crystal, space group, system, theory, m_e* [m₀]
Ba1 Cl2 F2 Sr1, Imma, +1.5% uniaxial deformation along [001], DFT-PBE, 0.59
SiGeP2O, P21, -, DFT-r2SCAN, 0.43